We ran DFT (r2SCAN) on a HfO2/SiO2 bilayer on Si(001) (interface 1, the upper (001) face of Si against SiO2) (remark: one small model of the interface; the same calculation in HSE06 missed its lab check) and found that its valence band offset, E_VBM(Si) − E_VBM(a-SiO2) is 3.36 eV and its height of the amorphous SiO2 conduction band edge above that of Si is 2.24 eV.
We ran hybrid DFT (HSE06) on a stack of SiO2 on diamond(111) (interface 1) (remark: one small model of the interface; this method missed its lab check) and found that its valence band offset (VBM of diamond less that of amorphous SiO2) is 3.65 eV and its conduction band offset (CBM of amorphous SiO2 less that of diamond) is -1.47 eV.
When a stack of amorphous HfO2 on amorphous In2O3 (interface 2) is calculated with TASK (remark: one small model of the interface; the same calculation in HSE06 missed its lab check), the VBO, E_VBM(a-In2O3) − E_VBM(a-HfO2) is 0.00 eV and the conduction band offset, EC(a-HfO2) − EC(a-In2O3) is 3.30 eV.
We ran hybrid DFT (HSE06) on an amorphous Al2O3/InGaZnO4 bilayer with both layers amorphous (heterointerface 1) (remark: one small model of the interface; this method missed its lab check) and found that its VBO, E_VBM(a-InGaZnO4) − E_VBM(a-Al2O3) is -0.39 eV and its conduction band offset, EC(a-Al2O3) − EC(a-InGaZnO4) is 3.20 eV.